First-principles data

Calculations on a polar o-phase (Pca21) ZrO2 (011) film with 8 layers of metal ions and vacuum on both sides (polar axis c, with 3 H2O taken up on each face and 1 × (H⁺ taken off on the positive face and H⁺ added on the negative face) per 38 Å² cell) with one-shot HSE06 on r2SCAN+rVV10 orbitals and geometries (remark: not checked against measurements; some molecules are loosely bound and turn easily; sensitive to the arrangement of H; the k-mesh can miss a band edge) yield an electron affinity (EA) based on the bulk conduction band edge, on the face with positive polarisation charge of 1.18 eV.